DFT results

Y4N2Te2S [C2/m]; r2SCAN; electron polaron effective mass: 0.96 mₑ
AgBiSeS [P63mc]; r2SCAN+rVV10 and r2SCAN; electron polaron effective mass: 0.20 mₑ
lanthanum molybdenum oxide La2MoO6 [#14]; r2SCAN; electron polaron effective mass: 6.9 mₑ
CaGe2O10SrTi2 [#4]; r2SCAN; electron polaron effective mass: 3.5 mₑ
FK5O16Pr4Si4 [#82]; r2SCAN; electron polaron effective mass: 1.7 mₑ
barium strontium titanium oxide BaSrTiO4 [#107]; r2SCAN; electron polaron effective mass: 2.3 mₑ
strontium lanthanum tantalum oxide Sr2LaTaO6 [#14]; r2SCAN; electron polaron effective mass: 1.9 mₑ
barium titanium oxide Ba3Ti2O7 [#42]; r2SCAN; electron polaron effective mass: 3.9 mₑ
C8N8Ni2W [#140]; r2SCAN; electron polaron effective mass: 3.1 mₑ; polaron mass for holes: 1.9 mₑ
Ba4ZrN4 [P-1]; r2SCAN; electron polaron effective mass: 1.3 mₑ
hafnium tin sulfide HfSnS3 [#62]; r2SCAN+rVV10 and r2SCAN; electron polaron effective mass: 1.3 mₑ
CaCuRhF6 [P42nm]; r2SCAN; electron polaron effective mass: 4.0 mₑ
strontium tungsten nitride Sr3WN4 [#31]; r2SCAN; electron polaron effective mass: 1.8 mₑ